DFT results

one Se atom on free-standing monolayer h-BN with a single B vacancy whose 3 rim atoms are replaced by O / rev-vdW-DF2 on r2SCAN+rVV10 geometries (remark: r2SCAN+rVV10 missed the one such barrier measured; bonds of the sheet break open; the atom probably desorbs more easily than it passes; partly strain, at r2SCAN+rVV10's lattice constant) / ΔE‡ for passage through the sheet (from the landing site): 3.31 eV